First-principles data

| compound | space group | case | method | surface formation energy [J/m²] |
|---|---|---|---|---|
| Cd2ZnSSe2(11-20) surface | P3m1 | 4.1 Å thick | DFT-HSE06 | 0.26 |